Simulation summary

With DFT (PBE), we obtain for WMoCuAl₅ (P4/mmm, no. 123) (+3% biaxial strain in the (110) plane, other dimensions held) an elastic strain energy of 29.69 meV/atom and an avg. in-plane stress (+ = tension) of 10.04 GPa.
Calculations on Ti₂Si₃C₅ (P3m1, no. 156) (+2.4% uniaxial strain along [1-100], other dimensions held) with MACE-MPA-0 (machine-learned potential) yield an elastic strain energy of 6.759 meV/atom and a stress along the uniaxial loading direction (positive for tension) of 7.580 GPa.
Calculations on BaSrZr₂O₆ (Amm2, no. 38) (-1.5% biaxial strain in the (010) plane) with PET-OMat-S (machine-learned potential) yield an elastic strain energy of 5.982 meV/atom and an avg. in-plane stress (+ = tension) of -4.572 GPa.
Calculations on 1T-SnSSe (+1% biaxial strain in the (0001) plane, other dimensions held) with r2SCAN+D3(BJ) yield an elastic strain energy of 2.268 meV/atom and an avg. in-plane stress (+ = tension) of 1.506 GPa.
Calculations on ordered Zr₀.₅Ti₀.₅O₂ (Pmn2₁, no. 31) (+1.6% biaxial strain in the (010) plane) with DFT (PBEsol) yield an elastic strain energy of 4.877 meV/atom and an avg. in-plane stress (+ = tension) of 2.735 GPa.
Calculations on Zn2SnGeO6 (R3) (-1.6% biaxial strain in the (0001) plane) with MACE-MPA-0 (machine-learned potential) yield an elastic strain energy of 6.523 meV/atom and an avg. in-plane stress (+ = tension) of -6.125 GPa.
Calculations on ordered W₀.₇₅Mo₀.₂₅ (P2/m, no. 10) (+1.5% uniaxial strain along [100]) with SevenNet-l3i5 (machine-learned potential) yield an elastic strain energy of 2.453 meV/atom and a stress along the uniaxial loading direction (positive for tension) of 3.228 GPa.
Calculations on RhPd (P4/mmm, no. 123) (-1.2% uniaxial strain along [110]) with MACE-MPA-0 (machine-learned potential) yield an elastic strain energy of 0.870 meV/atom and a stress along the uniaxial loading direction (positive for tension) of -1.561 GPa.
Calculations on a sheet of PbO (+1.5% uniaxial strain in its plane, at right angles to a shortest lattice vector) with PET-OMat-S (machine-learned potential) yield an elastic strain energy of 0.348 meV/atom and a 2D uniaxial stress σ (positive in tension) of 0.133 N/m.
With PET-OMat-S (machine-learned potential), we obtain for ordered Cd₀.₅Hg₀.₅Te (R3m, no. 160) (+3% uniaxial strain along [0001]) an elastic strain energy of 4.925 meV/atom and a stress along the uniaxial loading direction (positive for tension) of 1.460 GPa.
With Stillinger-Weber (force field), we obtain for CdZn₇S₆Te₂ (P3m1, no. 156) (+1.5% biaxial strain in the (11-20) plane, other dimensions held) an elastic strain energy of 6.474 meV/atom and an avg. in-plane stress (+ = tension) of 2.881 GPa.
Calculations on a sheet of BiSbSe3 (+4% biaxial strain in its plane) with MACE-MPA-0 (machine-learned potential) yield an elastic strain energy of 19.38 meV/atom and a mean in-plane 2D stress (positive = tensile) of 2.434 N/m.
With CHGNet 0.3.0 (machine-learned potential), we obtain for HfO2 (Pca21) (+1.5% biaxial strain in the (001) plane, other dimensions held) an elastic strain energy of 5.344 meV/atom and an avg. in-plane stress (+ = tension) of 4.971 GPa.
With MACE-MPA-0 (machine-learned potential), we obtain for Ti₆BSi₂ (P6̄2m, no. 189) (+1.6% biaxial strain in the (0001) plane, other dimensions held) an elastic strain energy of 8.105 meV/atom and an avg. in-plane stress (+ = tension) of 5.351 GPa.
Calculations on LuCoMnO₄ (R3m, no. 160) (-4.5% biaxial strain in the (0001) plane) with PET-OMat-S (machine-learned potential) yield an elastic strain energy of 43.69 meV/atom and an avg. in-plane stress (+ = tension) of -13.34 GPa.
Calculations on KMoS₂ (P1̄, no. 2) (+2% uniaxial strain along [100]) with SevenNet-l3i5 (machine-learned potential) (remark: doubtful) yield an elastic strain energy of 1.564 meV/atom and a stress along the uniaxial loading direction (positive for tension) of 0.876 GPa.
With DFT (r2SCAN), we obtain for Al₆N₅P (P3m1, no. 156) (+2% biaxial strain in the (0001) plane) (remark: doubtful) an elastic strain energy of 9.890 meV/atom.
With MACE-MPA-0+D3(BJ) (machine-learned potential), we obtain for HfGeO₄ (Cmmm, no. 65) (+3.6% shear strain between [001] and [100]) an elastic strain energy of 7.178 meV/atom and a σ_shear of 5.797 GPa.
With DFT (r2SCAN), we obtain for PbS2 (I4/mcm) (-1% biaxial strain in the (100) plane) an elastic strain energy of 1.052 meV/atom and an avg. in-plane stress (+ = tension) of -0.684 GPa.
Calculations on ordered Hf₀.₂₅Ti₀.₇₅O₂ (Cm, no. 8) (+2.4% biaxial strain in the (010) plane, other dimensions held) with GFN1-xTB (tight binding) yield an elastic strain energy of 9.702 meV/atom and an avg. in-plane stress (+ = tension) of 5.208 GPa.
Calculations on Ge3Si5C4 (Pm) (+1.6% biaxial strain in the (100) plane) with DFT (PBE) (remark: doubtful) yield an elastic strain energy of 3.376 meV/atom.
With PET-OMat-S (machine-learned potential), we obtain for L10 FeNi (P4/mmm, no. 123) (-1% biaxial strain in the (001) plane) an elastic strain energy of 1.572 meV/atom and an avg. in-plane stress (+ = tension) of -2.321 GPa.
Calculations on NbVW₂Ge₄Si₄ (Pmmm, no. 47) (+4.5% shear strain between [010] and [100]) with PET-OMat-S (machine-learned potential) yield an elastic strain energy of 6.621 meV/atom and a σ_shear of 3.225 GPa.
Calculations on B2 CaTl (+3.38% shear strain between [001] and [110]) with PET-OMat-S (machine-learned potential) yield an elastic strain energy of 2.955 meV/atom and a σ_shear of 0.933 GPa.
With PET-OMat-S+D3(BJ) (machine-learned potential), we obtain for ordered Ga₀.₅Al₀.₅N (Pm, no. 6) (+0.75% biaxial strain in the (100) plane) an elastic strain energy of 1.629 meV/atom and an avg. in-plane stress (+ = tension) of 3.935 GPa.
With PET-MAD-S 1.6 (machine-learned potential), we obtain for Zn₂CdGa₂GeO₈ (Cm, no. 8) (-1.5% uniaxial strain along [010]) an elastic strain energy of 1.382 meV/atom and a stress along the uniaxial loading direction (positive for tension) of -2.639 GPa.
With PET-OMat-S (machine-learned potential), we obtain for Na6ZnSn2 (C2/m) (+2.4% biaxial strain in the (010) plane) an elastic strain energy of 3.352 meV/atom and an avg. in-plane stress (+ = tension) of 0.753 GPa.
With SevenNet-l3i5 (machine-learned potential), we obtain for CaV₂O₆ (C2/m, no. 12) (+1% uniaxial strain along [001], other dimensions held) an elastic strain energy of 0.412 meV/atom and a stress along the uniaxial loading direction (positive for tension) of 0.844 GPa.
With PET-MAD-S 1.6 (machine-learned potential), we obtain for KScO₂ (R3̄m, no. 166) (+1.5% uniaxial strain along [1-100]) an elastic strain energy of 1.951 meV/atom and a stress along the uniaxial loading direction (positive for tension) of 2.988 GPa.
Calculations on La₂OSe₂ (P2₁/c, no. 14) (+1.6% biaxial strain in the (001) plane) with PET-MAD-S 1.6 (machine-learned potential) yield an elastic strain energy of 3.681 meV/atom and an avg. in-plane stress (+ = tension) of 1.529 GPa.
With PET-MAD-S 1.6+D3(BJ) (machine-learned potential), we obtain for trigonal Te (P3₁21, no. 152) (+1.5% shear strain between [1-100] and [11-20]) an elastic strain energy of 0.285 meV/atom and a σ_shear of 0.145 GPa.
Calculations on Pb₃SnS₄ (P4/mmm, no. 123) (+1.6% biaxial strain in the (110) plane) with optB88-vdW yield an elastic strain energy of 5.529 meV/atom and an avg. in-plane stress (+ = tension) of 2.128 GPa.